4H-silicon carbide, C-site N next to C-site O, hexagonal and quasi-cubic C sites, net spin 1 μB at charge 0 and 0 μB at charge -1, metastable configuration at charge -1 by DD-r²SCAN (remark: one charge is never the lowest (negative U); such values missed their lab check) → relaxation energy (charge 0, from the geometry of charge -1) 1.00 eV, Huang Rhys factor (charge 0, from the geometry of charge -1) 27, effective phonon energy (charge 0, along the 0/-1 configuration coordinate) 35 meV, relaxation energy (charge -1, from the geometry of charge 0) 0.51 eV, Huang Rhys factor (charge -1, from the geometry of charge 0) 14, effective phonon energy (charge -1, along the 0/-1 configuration coordinate) 32 meV
monoclinic ZrO2 (P21/c), Se on O's site, on the O site with 3 Zr neighbours at a mean 2.09 Å, net spin 1 μB at charge +3 and 0 μB at charge +2 by r2SCAN meta-GGA (remark: it has rearranged away from the named sites; one charge is never the lowest (negative U); such values missed their lab check) → relaxation energy (charge +3, from the geometry of charge +2) 0.82 eV, Huang Rhys factor (charge +3, from the geometry of charge +2) 19, effective phonon energy (charge +3, along the +3/+2 configuration coordinate) 34 meV, relaxation energy (charge +2, from the geometry of charge +3) 0.92 eV, Huang Rhys factor (charge +2, from the geometry of charge +3) 22, effective phonon energy (charge +2, along the +3/+2 configuration coordinate) 35 meV
zinc-blende GeSi, Si-site P next to the Ge vacancy, ordered-alloy cell, N↑ − N↓ equivalent to 1 μB with defect charge 0 and 0 μB with defect charge -1 by HISS (remark: the same atoms are lower as another defect; such values missed their lab check) → relaxation energy (charge 0, from the geometry of charge -1) 0.39 eV, Huang Rhys factor (charge 0, from the geometry of charge -1) 26, effective phonon energy (charge 0, along the 0/-1 configuration coordinate) 15 meV, relaxation energy (charge -1, from the geometry of charge 0) 0.39 eV, Huang Rhys factor (charge -1, from the geometry of charge 0) 24, effective phonon energy (charge -1, along the 0/-1 configuration coordinate) 17 meV
silicon-I, substitutional Bi impurity next to a substitutional Se impurity, M_tot = 0 μ_B at q = +1, M_tot = 1 μ_B at q = 0 by DD-r²SCAN (remark: it has rearranged away from the named sites; such values missed their lab check) → relaxation energy (charge +1, from the geometry of charge 0) 0.05 eV, Huang Rhys factor (charge +1, from the geometry of charge 0) 2.3, effective phonon energy (charge +1, along the +1/0 configuration coordinate) 23 meV, relaxation energy (charge 0, from the geometry of charge +1) 0.05 eV, Huang Rhys factor (charge 0, from the geometry of charge +1) 2.2, effective phonon energy (charge 0, along the +1/0 configuration coordinate) 22 meV
α-aluminium oxide (No. 167), Al-site C next to the O vacancy, M_tot = 1 μ_B at q = -2, M_tot = 0 μ_B at q = -3, metastable state at q = -2 by r2SCAN meta-GGA (remark: it has rearranged away from the named sites; the same atoms are lower as another defect; one charge is never the lowest (negative U); a lower electronic state was found; such values missed their lab check) → relaxation energy (charge -3, from the geometry of charge -2) 5.02 eV
zinc-blende boron phosphide, W interstitial defect by r²SCAN with HSE06 band edges (remark: a lower state may be missing; unreliable, as a larger cell changes the relaxation energy greatly) → relaxation energy (electron capture at charge +1) 0.33 eV
baddeleyite-type hafnium dioxide, Hf vacancy next to a H interstitial defect, M_tot = 1 μ_B at q = 0, M_tot = 0 μ_B at q = -1 by HISS (remark: such values missed their lab check) → relaxation energy (charge 0, from the geometry of charge -1) 1.66 eV, Huang Rhys factor (charge 0, from the geometry of charge -1) 47, effective phonon energy (charge 0, along the 0/-1 configuration coordinate) 32 meV, relaxation energy (charge -1, from the geometry of charge 0) 1.71 eV, Huang Rhys factor (charge -1, from the geometry of charge 0) 48, effective phonon energy (charge -1, along the 0/-1 configuration coordinate) 32 meV
cubic diamond (carbon), substitutional Zr impurity, M_tot = 1 μ_B at q = +1, M_tot = 0 μ_B at q = 0 by HISS (remark: such values missed their lab check) → relaxation energy (charge +1, from the geometry of charge 0) 0.30 eV, Huang Rhys factor (charge +1, from the geometry of charge 0) 4.9, effective phonon energy (charge +1, along the +1/0 configuration coordinate) 60 meV, relaxation energy (charge 0, from the geometry of charge +1) 0.30 eV, Huang Rhys factor (charge 0, from the geometry of charge +1) 4.7, effective phonon energy (charge 0, along the +1/0 configuration coordinate) 64 meV
bixbyite yttrium(III) oxide, Y-site Sb, Y site in a shell of 6 O, mean radius 2.28 Å, charge states -3 and -4 with net moments of 1 μB and 0 μB respectively by r2SCAN meta-GGA (remark: it has rearranged away from the named sites; one charge is never the lowest (negative U); the same atoms are lower as another defect; such values missed their lab check) → relaxation energy (charge -3, from the geometry of charge -4) 0.97 eV, Huang Rhys factor (charge -3, from the geometry of charge -4) 33, effective phonon energy (charge -3, along the -3/-4 configuration coordinate) 23 meV, relaxation energy (charge -4, from the geometry of charge -3) 1.00 eV, Huang Rhys factor (charge -4, from the geometry of charge -3) 31, effective phonon energy (charge -4, along the -3/-4 configuration coordinate) 26 meV
zinc-blende gallium(III) arsenide, Ga-site Bi, M_tot = 1 μ_B at q = +1, M_tot = 0 μ_B at q = 0 by r2SCAN meta-GGA (remark: such values missed their lab check) → relaxation energy (charge +1, from the geometry of charge 0) 0.09 eV, Huang Rhys factor (charge +1, from the geometry of charge 0) 4.6, effective phonon energy (charge +1, along the +1/0 configuration coordinate) 19 meV, relaxation energy (charge 0, from the geometry of charge +1) 0.10 eV, Huang Rhys factor (charge 0, from the geometry of charge +1) 4.7, effective phonon energy (charge 0, along the +1/0 configuration coordinate) 19 meV
zinc-blende GaP (F-43m), Ta on Ga's site, net spin 0 μB at charge +2 and 1 μB at charge +1 by HSE06 hybrid DFT (remark: such values missed their lab check) → relaxation energy (charge +2, from the geometry of charge +1) 0.13 eV, Huang Rhys factor (charge +2, from the geometry of charge +1) 4.9, effective phonon energy (charge +2, along the +2/+1 configuration coordinate) 25 meV, relaxation energy (charge +1, from the geometry of charge +2) 0.14 eV, Huang Rhys factor (charge +1, from the geometry of charge +2) 4.8, effective phonon energy (charge +1, along the +2/+1 configuration coordinate) 26 meV
rutile stannic oxide (No. 136), Sn-site Ru, M_tot = 3 μ_B at q = +1, M_tot = 2 μ_B at q = 0 by DD-r²SCAN (remark: such values missed their lab check) → relaxation energy (charge +1, from the geometry of charge 0) 0.71 eV, Huang Rhys factor (charge +1, from the geometry of charge 0) 14, effective phonon energy (charge +1, along the +1/0 configuration coordinate) 42 meV, relaxation energy (charge 0, from the geometry of charge +1) 0.73 eV, Huang Rhys factor (charge 0, from the geometry of charge +1) 14, effective phonon energy (charge 0, along the +1/0 configuration coordinate) 43 meV
β-silicon nitride (No. 176), Si-site C next to Si-site Ti, M_tot = 0 μ_B at q = 0, M_tot = 1 μ_B at q = -1, metastable state at q = -1 by DD-r²SCAN (remark: such values missed their lab check) → relaxation energy (charge 0, from the geometry of charge -1) 0.82 eV, Huang Rhys factor (charge 0, from the geometry of charge -1) 11, effective phonon energy (charge 0, along the 0/-1 configuration coordinate) 66 meV, relaxation energy (charge -1, from the geometry of charge 0) 0.81 eV, Huang Rhys factor (charge -1, from the geometry of charge 0) 11, effective phonon energy (charge -1, along the 0/-1 configuration coordinate) 63 meV
wurtzite GaN (P63mc), Mg on Ga's site next to Zn on Ga's site, net spin 1 μB at charge -1 and 0 μB at charge -2 by DD-r²SCAN (remark: the pair isn't bound at some charges; such values missed their lab check) → relaxation energy (charge -1, from the geometry of charge -2) 0.44 eV, Huang Rhys factor (charge -1, from the geometry of charge -2) 11, effective phonon energy (charge -1, along the -1/-2 configuration coordinate) 33 meV, relaxation energy (charge -2, from the geometry of charge -1) 0.60 eV, Huang Rhys factor (charge -2, from the geometry of charge -1) 13, effective phonon energy (charge -2, along the -1/-2 configuration coordinate) 39 meV
monoclinic IGZO (No. 10), Zn-site Li next to a F interstitial defect, ordered cations, spin moment of 1 μB in the -1 charge state and 0 μB in the -2 charge state by HISS (remark: the pair isn't bound at some charges; such values missed their lab check) → relaxation energy (charge -1, from the geometry of charge -2) 1.36 eV, Huang Rhys factor (charge -1, from the geometry of charge -2) 42, effective phonon energy (charge -1, along the -1/-2 configuration coordinate) 29 meV, relaxation energy (charge -2, from the geometry of charge -1) 1.66 eV, Huang Rhys factor (charge -2, from the geometry of charge -1) 47, effective phonon energy (charge -2, along the -1/-2 configuration coordinate) 33 meV
wurtzite ZnO (P63mc), In on Zn's site next to a vacancy of O, net spin 1 μB at charge +2 and 0 μB at charge +1 by HISS (remark: one charge is never the lowest (negative U); the pair isn't bound at some charges; such values missed their lab check) → relaxation energy (charge +2, from the geometry of charge +1) 1.04 eV, Huang Rhys factor (charge +2, from the geometry of charge +1) 55, effective phonon energy (charge +2, along the +2/+1 configuration coordinate) 16 meV, relaxation energy (charge +1, from the geometry of charge +2) 1.10 eV, Huang Rhys factor (charge +1, from the geometry of charge +2) 49, effective phonon energy (charge +1, along the +2/+1 configuration coordinate) 19 meV
bixbyite In2O3 (Ia-3), Se on O's site, net spin 0 μB at charge +4 and 1 μB at charge +3 by HSE06 hybrid DFT (remark: it has rearranged away from the named sites; one charge is never the lowest (negative U); such values missed their lab check) → relaxation energy (charge +4, from the geometry of charge +3) 2.03 eV, Huang Rhys factor (charge +4, from the geometry of charge +3) 59, effective phonon energy (charge +4, along the +4/+3 configuration coordinate) 32 meV, effective phonon energy (charge +3, along the +4/+3 configuration coordinate) 21 meV
HZO (No. 7), O vacancy next to the Zr vacancy, 1Hf+2Zr-coordinated O site (mean 2.11 Å), net spin polarization 1 μB in the +1 charge state and 0 μB in the 0 charge state, +1 state taken in its metastable configuration by HSE06 hybrid DFT (remark: such values missed their lab check) → relaxation energy (charge +1, from the geometry of charge 0) 1.11 eV, Huang Rhys factor (charge +1, from the geometry of charge 0) 33, effective phonon energy (charge +1, along the +1/0 configuration coordinate) 28 meV, relaxation energy (charge 0, from the geometry of charge +1) 1.43 eV, Huang Rhys factor (charge 0, from the geometry of charge +1) 39, effective phonon energy (charge 0, along the +1/0 configuration coordinate) 32 meV
wurtzite aluminum nitride, N interstitial, M_tot = 1 μ_B at q = -2, M_tot = 0 μ_B at q = -3 by DD-r²SCAN (remark: one charge is never the lowest (negative U); such values missed their lab check) → relaxation energy (charge -2, from the geometry of charge -3) 1.48 eV, Huang Rhys factor (charge -2, from the geometry of charge -3) 27, effective phonon energy (charge -2, along the -2/-3 configuration coordinate) 51 meV, relaxation energy (charge -3, from the geometry of charge -2) 1.90 eV, Huang Rhys factor (charge -3, from the geometry of charge -2) 29, effective phonon energy (charge -3, along the -2/-3 configuration coordinate) 64 meV
zinc-blende AlAs (F-43m), vacancy of Al, net spin 2 μB at charge -1 and 1 μB at charge -2 by HSE06 hybrid DFT (remark: the spin is unsure; such values missed their lab check) → relaxation energy (charge -1, from the geometry of charge -2) 0.27 eV, Huang Rhys factor (charge -1, from the geometry of charge -2) 18, effective phonon energy (charge -1, along the -1/-2 configuration coordinate) 14 meV, relaxation energy (charge -2, from the geometry of charge -1) 0.30 eV, Huang Rhys factor (charge -2, from the geometry of charge -1) 19, effective phonon energy (charge -2, along the -1/-2 configuration coordinate) 15 meV
tetragonal SrTiO3 (I4/mcm), Tc on Ti's site, net spin 2 μB at charge +1 and 3 μB at charge 0 by HISS (remark: depends on the cell's size; may include a distortion of the host itself; such values missed their lab check) → relaxation energy (charge +1, from the geometry of charge 0) 1.06 eV, Huang Rhys factor (charge +1, from the geometry of charge 0) 20, effective phonon energy (charge +1, along the +1/0 configuration coordinate) 44 meV, relaxation energy (charge 0, from the geometry of charge +1) 1.09 eV, Huang Rhys factor (charge 0, from the geometry of charge +1) 21, effective phonon energy (charge 0, along the +1/0 configuration coordinate) 45 meV
rhombohedral perovskite lanthanum aluminum oxide, Al-site Cu, M_tot = 1 μ_B at q = +1, M_tot = 2 μ_B at q = 0 by HISS (remark: from an extrapolated curve; such values missed their lab check) → relaxation energy (charge +1, from the geometry of charge 0) 0.83 eV, Huang Rhys factor (charge +1, from the geometry of charge 0) 16
cubic Al4AsSb3 (No. 215), As-site Sn, ordered phase of the alloy by r²SCAN+rVV10 with HSE06 band edges (remark: unreliable, as a larger cell changes the relaxation energy greatly; this method missed its lab check on levels) → relaxation energy (electron capture at charge 0) 0.11 eV, mean phonon energy (electron capture at charge 0) 32 meV
A-lanthanum(III) oxide, La-site Bi, M_tot = 0 μ_B at q = 0, M_tot = 1 μ_B at q = -1, metastable state at q = 0 by r2SCAN meta-GGA (remark: one charge is never the lowest (negative U); from an extrapolated curve; such values missed their lab check) → relaxation energy (charge -1, from the geometry of charge 0) 1.30 eV, Huang Rhys factor (charge -1, from the geometry of charge 0) 53
α-quartz SiO2 (P3221), vacancy of O next to a vacancy of O, net spin 0 μB at charge 0 and 1 μB at charge -1, in a metastable form at charge 0 by r2SCAN meta-GGA (remark: from an extrapolated curve; such values missed their lab check) → relaxation energy (charge -1, from the geometry of charge 0) 1.34 eV, Huang Rhys factor (charge -1, from the geometry of charge 0) 41
sphalerite-type cadmium telluride, Cd-site Nb, M_tot = 1 μ_B at q = +2, M_tot = 2 μ_B at q = +1 by HSE06 hybrid DFT (remark: such values missed their lab check) → relaxation energy (charge +2, from the geometry of charge +1) 0.26 eV, Huang Rhys factor (charge +2, from the geometry of charge +1) 18, effective phonon energy (charge +2, along the +2/+1 configuration coordinate) 14 meV, relaxation energy (charge +1, from the geometry of charge +2) 0.28 eV, Huang Rhys factor (charge +1, from the geometry of charge +2) 18, effective phonon energy (charge +1, along the +2/+1 configuration coordinate) 15 meV
zinc-blende indium(III) phosphide (No. 216), In-site Mo, M_tot = 2 μ_B at q = +1, M_tot = 1 μ_B at q = 0 by HSE06 hybrid DFT (remark: such values missed their lab check) → relaxation energy (charge +1, from the geometry of charge 0) 0.10 eV, Huang Rhys factor (charge +1, from the geometry of charge 0) 4.7, effective phonon energy (charge +1, along the +1/0 configuration coordinate) 17 meV, relaxation energy (charge 0, from the geometry of charge +1) 0.10 eV, Huang Rhys factor (charge 0, from the geometry of charge +1) 4.6, effective phonon energy (charge 0, along the +1/0 configuration coordinate) 18 meV
cubic magnesia (No. 225), Mg-site Ag, M_tot = 1 μ_B at q = 0, M_tot = 0 μ_B at q = -1 by HISS (remark: such values missed their lab check) → relaxation energy (charge 0, from the geometry of charge -1) 1.36 eV, Huang Rhys factor (charge 0, from the geometry of charge -1) 20, effective phonon energy (charge 0, along the 0/-1 configuration coordinate) 61 meV, relaxation energy (charge -1, from the geometry of charge 0) 1.47 eV, Huang Rhys factor (charge -1, from the geometry of charge 0) 22, effective phonon energy (charge -1, along the 0/-1 configuration coordinate) 62 meV
rutile GeO2 (P42/mnm), Ru on Ge's site, net spin 2 μB at charge 0 and 1 μB at charge -1 by HISS (remark: such values missed their lab check) → relaxation energy (charge 0, from the geometry of charge -1) 0.82 eV, Huang Rhys factor (charge 0, from the geometry of charge -1) 9.9, effective phonon energy (charge 0, along the 0/-1 configuration coordinate) 78 meV, relaxation energy (charge -1, from the geometry of charge 0) 0.81 eV, Huang Rhys factor (charge -1, from the geometry of charge 0) 9.9, effective phonon energy (charge -1, along the 0/-1 configuration coordinate) 78 meV
Si2N2O (Cmc21), B on Si's site, net spin 1 μB at charge 0 and 0 μB at charge -1 by HSE06 hybrid DFT (remark: such values missed their lab check) → relaxation energy (charge 0, from the geometry of charge -1) 0.71 eV, Huang Rhys factor (charge 0, from the geometry of charge -1) 9.2, effective phonon energy (charge 0, along the 0/-1 configuration coordinate) 65 meV, relaxation energy (charge -1, from the geometry of charge 0) 1.07 eV, Huang Rhys factor (charge -1, from the geometry of charge 0) 13, effective phonon energy (charge -1, along the 0/-1 configuration coordinate) 77 meV